Relaxed structures from a DFT study of RuCp2 adsorbed on Si(111), with one Cl on each top Si atom

They can include metastable forms and reference structures, such as a clean host or a free molecule. Learned potentials proposed many of the starting structures, and made any amorphous part.

A slab (C10Cl9H19RuSi54), relaxed in r2SCAN+rVV10 with the first 27 atoms held:
93
Lattice="11.531 0 0 -5.7655 9.9862 0 0 0 32" pbc="T T F"
H 1.921 1.11 5
H 5.765 1.11 5
H 9.609 1.11 5
H 0 4.439 5
H 3.843 4.439 5
H 7.687 4.439 5
H -1.922 7.767 5
H 1.921 7.767 5
H 5.765 7.767 5
Si 1.922 1.11 6.495
Si 5.766 1.11 6.495
Si 9.609 1.11 6.495
Si 0 4.438 6.495
Si 3.844 4.438 6.495
Si 7.687 4.438 6.495
Si -1.922 7.767 6.495
Si 1.922 7.767 6.495
Si 5.766 7.767 6.495
Si 0 0 7.28
Si 3.844 0 7.28
Si 7.687 0 7.28
Si -1.922 3.329 7.28
Si 1.922 3.329 7.28
Si 5.766 3.329 7.28
Si -3.844 6.657 7.28
Si 0 6.657 7.28
Si 3.844 6.657 7.28
Si -0.001 0.001 9.628
Si 3.845 0.001 9.629
Si 1.922 3.329 9.629
Si 5.768 3.329 9.628
Si 9.608 3.328 9.627
Si -3.844 6.658 9.628
Si 0 6.657 9.629
Si 3.844 6.657 9.629
Si 1.922 9.983 9.628
Si -0.001 2.22 10.413
Si 3.846 2.22 10.413
Si 7.688 2.215 10.414
Si -1.922 5.547 10.413
Si 1.922 5.547 10.418
Si 5.766 5.547 10.414
Si -3.844 8.878 10.412
Si 0.001 8.875 10.416
Si 3.845 8.875 10.417
Si -0.002 2.221 12.767
Si 3.846 2.221 12.767
Si 7.688 2.213 12.769
Si -1.922 5.547 12.768
Si 1.922 5.547 12.774
Si 5.767 5.546 12.769
Si -3.844 8.879 12.765
Si 0 8.874 12.772
Si 3.846 8.874 12.774
Si 1.923 1.115 13.529
Si 5.764 1.107 13.542
Si 9.612 1.107 13.543
Si -0.001 4.439 13.543
Si 3.847 4.438 13.543
Si 7.689 4.431 13.532
Si -1.924 7.766 13.535
Si 1.923 7.766 13.544
Si 5.771 7.765 13.54
Cl 1.924 1.135 15.59
Cl 5.758 1.104 15.606
Cl 9.619 1.104 15.606
Cl -0.008 4.442 15.606
Cl 3.854 4.439 15.606
Cl 7.693 4.412 15.594
Cl -1.949 7.768 15.599
Cl 1.924 7.766 15.606
Cl 5.795 7.758 15.604
H -2.354 5.922 17.729
H -2.377 9.637 17.735
H 6.479 5.898 17.84
H -5.077 9.581 17.797
C -2.953 5.948 18.626
C -2.992 9.603 18.621
C 7.149 5.932 18.684
C -4.421 9.575 18.654
Ru -3.651 7.77 19.607
C -2.457 5.982 19.965
C -4.83 9.552 20.022
C -2.52 9.597 19.968
C 6.764 5.956 20.06
H -1.418 5.996 20.255
H -1.486 9.619 20.277
H 5.753 5.947 20.434
H 5.683 9.534 20.378
C -3.655 9.566 20.835
C 7.953 5.987 20.851
H 7.997 6.007 21.929
H -3.628 9.558 21.913

A slab (C10Cl9H19RuSi54), relaxed in r2SCAN+rVV10 with the first 27 atoms held:
93
Lattice="11.531 0 0 -5.7655 9.9862 0 0 0 32" pbc="T T F"
H 1.921 1.11 5
H 5.765 1.11 5
H 9.609 1.11 5
H 0 4.439 5
H 3.843 4.439 5
H 7.687 4.439 5
H -1.922 7.767 5
H 1.921 7.767 5
H 5.765 7.767 5
Si 1.922 1.11 6.495
Si 5.766 1.11 6.495
Si 9.609 1.11 6.495
Si 0 4.438 6.495
Si 3.844 4.438 6.495
Si 7.687 4.438 6.495
Si -1.922 7.767 6.495
Si 1.922 7.767 6.495
Si 5.766 7.767 6.495
Si 0 0 7.28
Si 3.844 0 7.28
Si 7.687 0 7.28
Si -1.922 3.329 7.28
Si 1.922 3.329 7.28
Si 5.766 3.329 7.28
Si -3.844 6.657 7.28
Si 0 6.657 7.28
Si 3.844 6.657 7.28
Si 0.001 0.001 9.629
Si 3.847 0.002 9.629
Si 7.688 0.001 9.628
Si -1.92 3.33 9.629
Si 1.923 3.329 9.63
Si 5.767 3.33 9.629
Si -3.843 6.659 9.628
Si 0.001 6.656 9.629
Si 3.842 6.659 9.628
Si 0.002 2.22 10.417
Si 3.846 2.22 10.418
Si 7.689 2.219 10.414
Si -1.921 5.549 10.416
Si 1.923 5.547 10.42
Si 5.765 5.55 10.411
Si -3.84 8.879 10.413
Si 0.002 8.875 10.414
Si 3.845 8.878 10.414
Si 0.003 2.22 12.774
Si 3.848 2.221 12.775
Si 7.689 2.221 12.767
Si -1.922 5.548 12.772
Si 1.924 5.547 12.778
Si 5.765 5.552 12.764
Si -3.84 8.88 12.767
Si 0.003 8.875 12.769
Si 3.844 8.879 12.769
Si 1.926 1.111 13.544
Si 5.771 1.107 13.538
Si 9.611 1.111 13.542
Si 0 4.439 13.546
Si 3.85 4.44 13.547
Si 7.683 4.44 13.532
Si -1.919 7.768 13.541
Si 1.926 7.767 13.544
Si 5.77 7.772 13.532
Cl 1.931 1.112 15.606
Cl 5.79 1.092 15.6
Cl 9.609 1.11 15.605
Cl -0.009 4.438 15.609
Cl 3.868 4.443 15.612
Cl 7.648 4.447 15.594
Cl -1.917 7.772 15.604
Cl 1.933 7.766 15.606
Cl 5.785 7.787 15.594
H 7.81 6.407 17.633
H 7.951 2.673 17.735
H 5.261 2.716 17.954
H 5.138 6.343 18.016
C 7.306 6.379 18.586
C 7.39 2.715 18.655
C 5.966 2.729 18.771
C 5.891 6.353 18.789
Ru 6.761 4.554 19.658
C -3.595 6.382 19.867
C 7.941 2.745 19.972
H -2.532 6.405 20.05
H 8.991 2.738 20.219
C 5.637 2.762 20.161
C 5.649 6.343 20.196
H 4.642 2.773 20.577
H 4.68 6.328 20.672
C 6.858 2.772 20.903
C 6.912 6.36 20.863
H 7.066 6.361 21.931
H 6.947 2.793 21.978
